{"compound": "transition state for diffusion of Cl into the Si-terminated hexagonal MoSi2(10-11) surface", "system": "Cl coverage 1.4 atoms/nm², between the most stable surface site and the most stable subsurface site up to 2.15 Å deep", "method": "rev-vdW-DF2", "remark": "the saddle leads to a state with a displaced host atom", "height of Cl above the clean surface's top atoms [Å]": -2.86, "distance from Cl to the nearest Si [Å]": 2.11, "distance from Cl to the nearest Mo [Å]": 2.28, "Bader charge of Cl [e]": -0.93}
{"compound": "Cl/Ni(111) (ferromagnetic)", "system": "lowest-energy site at a coverage of 2.1 Cl/nm²", "method": "rev-vdW-DF2", "height of Cl above the clean surface's top atoms [Å]": 1.78, "distance from Cl to the nearest Ni [Å]": 2.27, "Bader charge of Cl [e]": -0.44, "change in the slab's magnetic moment [μB]": 0.0}
{"compound": "atomic Cl adsorbate on the Al-terminated Al3Ti (110) facet", "system": "lowest-energy site at a coverage of 1.4 Cl/nm²", "method": "rev-vdW-DF2", "height of Cl above the clean surface's top atoms [Å]": 1.96, "distance from Cl to the nearest Al [Å]": 2.39, "Bader charge of Cl [e]": -0.87}